DFT results

Task: estimate the EAM (force field) result for intermetallic WMo (space group Cmmm) (under uniaxial strain of -1.6% in the [001] direction).
Answer: E(ε) − E(0) 4.662 meV atom⁻¹ and uniaxial tensile stress (negative in compression) -5.857 GPa

Task: estimate the GFN1-xTB (tight binding) result for Ge3Si5 (space group Cm) (+3% biaxial strain in the (100) plane).
Answer: E(ε) − E(0) 18.43 meV atom⁻¹ and half-trace of the in-plane stress tensor (compression negative) 3.935 GPa

Q: What does PET-MAD-S 1.6+D3(BJ) (machine-learned potential) give for the indium gallium aluminum selenide InGa2AlSe4 (space group P3m1) (-1% (0001) biaxial strain)?
A: The E(ε) − E(0) is 1.831 meV atom⁻¹ and the half-trace of the in-plane stress tensor (compression negative) is -1.168 GPa.

Task: estimate the MACE-MPA-0 (machine-learned potential) result for SnSi2Ge3 (space group Imm2) (-1.2% biaxial strain in the (001) plane).
Answer: E(ε) − E(0) 1.924 meV atom⁻¹ and half-trace of the in-plane stress tensor (compression negative) -1.073 GPa